First-principles data

r²SCAN run on monoclinic Cs₂ThO₃ (C2/m), temperature: 300 finished: 4ph scattering rate Γ_4ph normalised by the total rate for heat-carrying modes at 300 K (BTE with r2SCAN force constants) = 15 %, MFP below which phonons contribute 50% of κ_lat at 300 K (r²SCAN, BTE) = 2.7 nm
r²SCAN run on tetragonal La₂O₂Te (I4/mmm), temperature: 300 finished: 4ph scattering rate Γ_4ph normalised by the total rate for heat-carrying modes at 300 K (BTE with r2SCAN force constants) = 13 %, MFP below which phonons contribute 50% of κ_lat at 300 K (r²SCAN, BTE) = 25.8 nm
r²SCAN run on tetragonal RbAgO (I4/mmm), temperature: 300 finished: 4ph scattering rate Γ_4ph normalised by the total rate for heat-carrying modes at 300 K (BTE with r2SCAN force constants) = 10 %, MFP below which phonons contribute 50% of κ_lat at 300 K (r²SCAN, BTE) = 20.4 nm
r2SCAN+rVV10 run on trigonal SrCd₂As₂ (P-3m1) finished: 4ph scattering rate Γ_4ph normalised by the total rate for heat-carrying modes at 300 K (BTE with r2SCAN force constants) = 8 %, r2SCAN-BTE phonon thermal conductivity at 300 K, maximised over all directions = 3.50 W m-1 K-1
r²SCAN run on orthorhombic RbZnAlP₂ (Cccm) finished: 4ph scattering rate Γ_4ph normalised by the total rate for heat-carrying modes at 300 K (BTE with r2SCAN force constants) = 15 %
r²SCAN run on orthorhombic LuYSc₂O₆ (Pmc2₁), temperature: 300 finished: 4ph scattering rate Γ_4ph normalised by the total rate for heat-carrying modes at 300 K (BTE with r2SCAN force constants) = 17 %, MFP below which phonons contribute 50% of κ_lat at 300 K (r²SCAN, BTE) = 10.0 nm
r2SCAN+rVV10 run on trigonal ZrIBr (P-3m1), temperature: 300 finished: 4ph scattering rate Γ_4ph normalised by the total rate for heat-carrying modes at 300 K (BTE with r2SCAN force constants) = 4 %, MFP below which phonons contribute 50% of κ_lat at 300 K (r²SCAN, BTE) = 75.1 nm
r²SCAN run on hexagonal LiTaO₂ (P6₃/mmc), temperature: 300 finished: 4ph scattering rate Γ_4ph normalised by the total rate for heat-carrying modes at 300 K (BTE with r2SCAN force constants) = 26 %, MFP below which phonons contribute 50% of κ_lat at 300 K (r²SCAN, BTE) = 18.1 nm
r²SCAN run on marcasite-type OsSb₂, temperature: 300, grain: 50 finished: 4ph scattering rate Γ_4ph normalised by the total rate for heat-carrying modes at 300 K (BTE with r2SCAN force constants) = 6 %, MFP below which phonons contribute 50% of κ_lat at 300 K (r²SCAN, BTE) = 62.3 nm, ratio of polycrystalline to single-crystal lattice thermal conductivity for 50 nm grains at 300 K in r2SCAN = 41 %
r²SCAN run on rhombohedral Y₂O₃ (R-3c), temperature: 300 finished: 4ph scattering rate Γ_4ph normalised by the total rate for heat-carrying modes at 300 K (BTE with r2SCAN force constants) = 3 %, MFP below which phonons contribute 50% of κ_lat at 300 K (r²SCAN, BTE) = 92.6 nm
r2SCAN+rVV10 run on orthorhombic KP (P2₁2₁2₁) finished: 4ph scattering rate Γ_4ph normalised by the total rate for heat-carrying modes at 300 K (BTE with r2SCAN force constants) = 9 %, r2SCAN-BTE phonon thermal conductivity at 300 K, maximised over all directions = 1.72 W m-1 K-1
r²SCAN run on Cs2PtP2 (Cmcm), temperature: 300 finished: 4ph scattering rate Γ_4ph normalised by the total rate for heat-carrying modes at 300 K (BTE with r2SCAN force constants) = 22 %, MFP below which phonons contribute 50% of κ_lat at 300 K (r²SCAN, BTE) = 5.4 nm